Task: estimate the BEEF-vdW result for TaNbW2Mo8 [P-1, triclinic] ((100)-plane biaxial strain: +2.4%).
Answer: volume per atom 16.7 Å³ per atom

Task: estimate the r²SCAN+rVV10 result for Ni6InSn5 [R32].
Answer: volume per atom 16.8 Å³ per atom